DFT results

Y4C2Bi [Cmcm] / r²SCAN / field gradient Vzz (C): -0.45 ×10²¹ V/m² / field gradient's asymmetry (C): 0.70 / field gradient Vzz (Bi): -14.1 ×10²¹ V/m² / field gradient's asymmetry (Bi): 0.27 / quadrupole coupling size (Bi): 144 MHz / highest NQR line (Bi): 23.9 MHz